Computed values

Sc2Zr2Cd (I4/mmm) by DFT-PBEsol -> volume 21.9 Å³ per atom
AlB5N6 (P3m1), at 2.5 GPa by PET-OMat-S (machine-learned potential) -> mean lattice thermal conductivity at 300 K 193.8 W/(m K), lattice thermal conductivity across the c axis at 300 K 247.6 W/(m K), lattice thermal conductivity along the c axis at 300 K 86.25 W/(m K), mean lattice thermal conductivity at 300 K with a single isotope of each element 240.2 W/(m K)